[r2SCAN+rVV10] (2×1) phase of Cl-covered Ge(001), neutral Pb atom on Ge's site, periodic surface cell, 1.28 nm²: ⟨d(Pb–host)⟩ for the bonds of Pb in the top atomic layer = 2.71 Å, avg. Pb-host bond length (Pb in atomic layer 2) = 2.68 Å, average Pb–host bond length, third atomic layer, between dimer rows = 2.65 Å, average Pb–host bond length, third atomic layer, beneath a dimer row = 2.66 Å, mean bond length of Pb to its host neighbors in the fourth layer, inter-row site = 2.65 Å, d̄(Pb–host), fourth layer, under-row site = 2.62 Å